DFT results

Mg2HfSiAs4 (space group I-4), In substituting for Si, 1 in 4; PBEsol (remark: doubtful); total spin moment per cell: 0.326 Bohr magnetons; largest local magnetic moment (spin contribution): 0.028 Bohr magnetons
AgAlSeTe (space group Cc), (010) surface, 8.8 Å film; PET-OMat-S (machine-learned potential); γ<sub>surf</sub>: 0.3 J/m^2
Hf4WC5 (space group R-3m); PBE; N(E) within ~0.4 eV of E<sub>F</sub>: 0.208 states/eV per atom
orthorhombic zinc dichloride, (100) face, 6.4 Å thick layer; PBE; theoretical E<sub>g</sub>^dir: 4.431 eV
Hg<sub>2</sub>SSe (space group P3m1), point defect Al<sub>Hg</sub> (site 3 of 6), on 1 of 18 sublattice sites; PBE; theoretical ε(lowest unoccupied) − ε(highest occupied): 0.000 eV
Al<sub>4</sub>PAsSb<sub>2</sub> (space group Cm), (010) face, 10.4 Å thick layer; PBEsol; EA: 4.6 eV
iron monoaluminide, film, in (110) orientation,, approximately 8 Å thick, with V on the outermost Al sites; PBE (remark: doubtful); mean NN distance: 2.429 Å; out-of-plane distance between the outermost atoms: 6.077 Å; nearest-neighbour distance from a substitution site to the rest of the slab: 2.359 Å
Li4Ag2PbBi (space group R3m); r2SCAN+SOC; N(E) within ~0.4 eV of E<sub>F</sub>: 0.185 states/eV per atom